We ran HSE06 on r2SCAN geometries on an O atom (neighbours Zn at 1.95 Å (which has 4 O), In at 2.27 Å (4 O), In at 2.30 Å (6 O), In at 2.35 Å (6 O); 3.31 Å from the defect) at an O vacancy (charge +1; the missing O was bonded to 2 In and 1 Ga; nearest metals In at 2.0 Å, In at 2.1 Å, Ga at 2.8 Å, Zn at 3.7 Å and Ga at 3.8 Å) in amorphous indium gallium zinc oxide with an atomic ratio of In:Ga:Zn = 2:1:1 (remark: a learned potential made the glass; this form is never the stable one in HSE06) and found that its atomic s spin population ρ_s in the PAW sphere is 0.005 electrons and its n_p↑ − n_p↓ within the atomic PAW sphere is 0.051 electrons.

When the 180° (010) wall between ferroelectric domains of Pca21 orthorhombic HfO2 (with the tetragonal pattern reversed and the polar layers in register, which is locally Pbca, strained across the polar axis by 0% along a and +3% along b) is calculated with DFT-PBEsol (remark: not checked against measurements), the domain-wall energy is -6 mJ/m², the E_m of the whole wall for one step, with O retained in its cation tetrahedron is 552.2 mJ/m² and the cross-wall polarization change (O staying in its cation tetrahedron) is 100.6 μC cm⁻².

When the reaction Si-O + HBr → Si-Br + H-O of one molecule with one Si-O bond in phosphorus-doped oxide (PSG) with 1 P per 8 Si (Si32P4O74 cell) (at one 1.63 Å bond picked for a low product, with the attacked Si bonded to 4 O, and the leaving O to 2 Si at an angle of 137° to the bond) is calculated with r2SCAN+rVV10 (remark: this method missed its lab check on reaction energies; the glass is a bond-switching model), the reaction free energy (25 °C, 1 bar of each gas) is 0.41 eV, the reaction free energy (400 °C, 1 bar of each gas) is 0.98 eV and the reaction free energy (900 °C, 1 bar of each gas) is 1.70 eV.

When the (011) face of IrSi (No. 62) (outer planes as cut: Ir2/Ir2/Si2/Si2 at depths of 0.0/0.3/1.1/2.1 Å, axes: 5.6 × 3.3 × 6.3 Å) is calculated with RPBE//rev-vdW-DF2 (remark: not checked against measurements), the E_surf (at mid-range chemical potentials) is 2.46 J/m².

We ran LAK on r2SCAN geometries on an In atom (bonded to 5 O; to 6 O without the defect; 3.05 Å from the defect) at an O vacancy holding one H (charge -1; as H on metal; the missing O was bonded to 3 In and 1 Ga; nearest metals Ga at 1.7 Å, In at 1.8 Å, In at 2.5 Å, Ga at 3.6 Å and Ga at 3.7 Å) in a-InGaO (In:Ga = 1:1) (remark: such values missed their lab check, which had only other elements; a learned potential made the glass; metals trap two of the electrons, and in HSE06 such forms are almost never as stable as charge +1) and found that its nuclear quadrupole interaction constant C_Q(¹¹⁵In) is -176 MHz.

When the thermal ALD recipe for CoSi with CoCl2(TMEDA) first, SiCl4 second and H2 third on (100)-oriented, Co/Si-terminated CoSi (doses: 10 Pa for 2 s then 100 Pa for 10 s then 100 Pa for 10 s, with 5 s purges, tmeda: tetramethylethylenediamine) is calculated with a mean-field microkinetic model on optB88-vdW//rev-vdW-DF2 (worse than guessing on published processes) (remark: this model missed its lab check; growth from the precursor alone may be false; the precursor already loosens a ligand as it lands; the model has no sink for the precursor's carbon, so any that stays limits growth; no growth of CoSi; that may be false, as this functional puts deposition too far uphill), the net growth per cycle of cobalt at a deposition temperature of 100 °C is 0.00 atoms/nm² and the net growth per cycle of silicon at a deposition temperature of 100 °C is 0.00 atoms/nm².

We ran RPBE + transition-state theory with r2SCAN vibrations on the aluminum vacancy (V(Al)) in Al2La (No. 227) (remark: the same calculation in r2SCAN missed its lab check on diffusion in compounds) and found that its log₁₀ of the defect's own diffusivity (cm²/s, not multiplied by defect concentration) at 300 °C is -9.1.

We ran RPA@PBEsol//r2SCAN+rVV10 on O* on clean Pd(111) (coverage 0.95 per nm²) and found that its energy of adsorption, negative when adsorption is favorable is -3.70 eV.

When Li2AuGa (No. 216) (r2SCAN structure) is calculated with hybrid DFT (HSE06), the average Fermi velocity is 12.5 ×10⁵ m/s.

When the reaction Al(N(CH3)2)(C2H5)2* → Al(C2H5)2* + N(CH3)2* on Al-terminated Al3Ta(110) is calculated with optB88-vdW//rev-vdW-DF2 (remark: the same calculation in rev-vdW-DF2 missed its lab check), the E_TS − E_IS, with the adsorbed reactant as initial state is 0.83 eV and the apparent activation energy relative to the gas-phase reactant is -1.27 eV.

We ran r2SCAN+rVV10 on a single Nb adatom on one layer of pseudomorphic Nb on W(110) (remark: not checked against measurements; the added element's arrangement is assumed) and found that its adatom migration barrier for hopping in the most favourable direction is 0.288 eV.

We ran r2SCAN+rVV10 on initially bare monoclinic ZrO2(-111), after adsorbing 1.5 HCl per nm² (1.33 nm² cell) and found that its mean Bader charge per added chlorine atom bonded to 1 Zr is -0.73 e and its average Cl–Zr distance for added Cl with 1 bonded Zr neighbours is 2.588 Å.

We ran B2GP-PLYP-D3(BJ)//ωB97X-D3(BJ) on the gas-phase dissociative ionization e⁻ + Ta(NtBu)Br → Ta(NtBu) + Br⁺ + 2 e⁻ (remark: not checked against measurements; includes a large, rough spin-orbit shift; a ground state's spin is unsure) and found that its thermodynamic threshold energy at 0 K is 15.59 eV.

We ran ωB97M-V//r2SCAN+rVV10 with a CCSD(T) cluster correction on the ligand transfer F* + AlCl(CH3)2 → CH3* + AlFCl(CH3), which hands CH3 to a top Si atom (originally bonded to 3 O and 1 F) on a-SiO2 surface, F surface density 4.1 nm⁻² (1.45 nm² cell) (remark: not checked against measurements; one patch of a glass that a learned potential made) and found that its adsorption energy E_ads prior to reaction, with negative values for exothermic adsorption is -0.77 eV, its ΔE_r from isolated reactants to desorbed products is -0.55 eV, its energy change from the separated reactants to the products as adsorbed, desorption not included is -1.26 eV and its energy of the desorbed gaseous product relative to its adsorbed state is 0.71 eV.

We ran HSE06 ΔSCF on r2SCAN+rVV10 geometries on an O atom (in C9H21O6Ti; bonded to C and O; accepting an H bond from O) of the adsorbed product of the step O-Ti(OiPr)3* + O3 → O-Ti(OiPr)2(OCMe2-OOOH)* (earlier: Ti(OiPr)4 binds at O-H and loses OiPr as iPrOH) on hydroxyl-covered anatase TiO2(001) with a terminal OH density of 4.7 × 10¹⁴ cm⁻² (coverage 0.78 per nm²) (remark: its lab check passed, but had no case like this; the real surface's full reconstruction is left out; the product may have lower forms) and found that its O 1s binding energy (referenced to the vacuum level of the adsorbate-free surface, calibrated to one measured line) is 538.39 eV and its O 1s relative binding energy (substrate line set to zero) is 2.63 eV.

We ran r2SCAN molecular dynamics on a PKA on the Si sublattice of Si (No. 227) (bonded to 4 Si, 144-atom cell at 0 K, kicked along [0.77 -1 0.16], 43° from pointing at a bonded neighbour, on a line that passes 0.7 Å from the Si atom 3.8 Å ahead, one trajectory after a recoil of 14.3 eV) and found that its PKA displacement magnitude Δr(t = 3.42 fs) is 0.34 Å, its PKA displacement magnitude Δr(t = 5.77 fs) is 0.56 Å, its PKA displacement magnitude Δr(t = 8.25 fs) is 0.78 Å, its PKA displacement magnitude Δr(t = 10.9 fs) is 1.00 Å, its PKA displacement magnitude Δr(t = 16.7 fs) is 1.43 Å and its PKA displacement magnitude Δr(t = 24.54 fs) is 1.96 Å.

We ran DFT-PBEsol on polar orthorhombic ZrO2 (space group 29) with cation-site Mg at 3.12% and compensating O vacancies on 1.56% of the O sublattice ((111) film at +2% biaxial strain, one quasi-random Zr31MgO63 cell, single domain, axis 1 the long one and 3 along the polarization as counted from fluorite) (remark: not checked against measurements) and found that its elastic stiffness constant C44 is 66 GPa, its elastic stiffness constant C55 is 53 GPa and its elastic stiffness constant C66 is 89 GPa.

We ran r2SCAN+rVV10 on wurtzite GaN(0001) sandwiched between short-circuited Mo-terminated MoN(0001) electrodes (8 cation planes thick, NiAs-type MoN strained to fit the film, single domain) (remark: not checked against measurements) and found that its mean out-of-plane polar cation–anion displacement δ_z in the bulk crystal is 0.64 Å.

When a free pair of neutral titanium and tantalum atoms (lowest electronic state found, classical scattering by the repulsive part of the potential, by centre-of-mass energy) is calculated with scalar-relativistic PBE0 (remark: not checked against measurements), the momentum-transport cross section for collisions at 100 eV is 3.96 Å², the momentum-transport cross section for collisions at 300 eV is 2.58 Å², the momentum-transport cross section for collisions at 1000 eV is 1.47 Å² and the momentum-transport cross section for collisions at 3000 eV is 0.786 Å².

We ran DFT (r2SCAN) on manganese substituting for silicon (Mn(Si)) in beta-Si3N4 (in its lowest form at each charge) (remark: not checked against measurements) and found that its charge-state -2 relaxation volume, Fermi level pinned to the valence band edge is 11.6 Å3 and its Ω_rel for q = -2 with E_F at the conduction-band minimum is 7.0 Å3.

When Ag solute at the fcc Cu Σ3 (111)[1-10] STGB (coherent twin) (substituting for Cu, 3.01 solute atoms per nm²) is calculated with PBEsol + Landauer transport (remark: the same calculation in r2SCAN missed its lab check on pure metals' clean boundaries; the solute hardly binds there; the solute's site lies off the boundary plane; may not be converged), the ΔRA relative to the clean boundary is 0.0292 fΩ m², the specific resistance is 0.0559 fΩ m², the average electron reflection coefficient is 5.86 % and the Landauer–Büttiker conductance per unit area is 1.049 ×10¹⁵ S/m².

When gaseous Ti(NH2)⁺ (triplet, cation of: amidotitanium) is calculated with ωB97X-D3(BJ), the ZPE is 0.657 eV.

We ran r2SCAN on HSE06 geometries on Zn on Al's site in α-Al2O3 (R-3c) (charge +1, spin 1, about C3 symmetry) (remark: such values missed their lab check; not corrected for spin contamination) and found that its electron spin dipole-dipole part of the fine-structure parameter D is -283 MHz and its spin-spin ZFS parameter abs(E_SS) is 0.00 MHz.

When the gas-phase dissociation MoCl4(NCMe)⁺ → MoCl4⁺ + MeCN (NCMe: acetonitrile) is calculated with ωB97M-V//ωB97X-D3(BJ) (remark: not checked against measurements), the dissociation energy (T = 0 K) is 1.55 eV.